Simulation summary

Cu2CaSi2 in I4/mmm, No. 139, (001) surface orientation, [100] transport direction, no grain boundaries, purely diffuse surface scattering | r2SCAN + a Boltzmann size-effect model (remark: not checked against measurements; its bulk resistivity comes from a calculation that missed its lab check) | thin-film resistivity at 295 K (5 nm thick) 19.4 μΩ cm | thin-film resistivity at 295 K (10 nm thick) 15.1 μΩ cm | thin-film resistivity at 295 K (20 nm thick) 12.4 μΩ cm
pair of neutral O and Ni atoms in vacuum, classical trajectories on the repulsive branch of the lowest potential curve found, at the stated c.m. energy | scalar-relativistic LDA (remark: not checked against measurements) | momentum-transfer cross section (at 100 eV) 2.01 Å² | momentum-transfer cross section (at 300 eV) 1.17 Å² | momentum-transfer cross section (at 1000 eV) 0.593 Å² | momentum-transfer cross section (at 3000 eV) 0.263 Å²
fluorinated alpha-Al2O3(0001), 15.3 F/nm², reaction Al* + 3 F* + CF3COOH(g) → Al vacancy + AlF2(CF3COO)(g) + HF(g) at a top Al atom (originally bonded to 3 O and 3 F), periodic surface cell, 1.37 nm² in area | ωB97M-V//r2SCAN+rVV10 (remark: r2SCAN+rVV10 missed its lab check on which materials etch) | overall reaction energy per atom removed 4.46 eV
gaseous ZrS2⁺, doublet, cation of: zirconium disulfide | ωB97X-D3(BJ) | Zr-S distance (center to ligand) 2.192 Å | S-Zr-S angle 88 degrees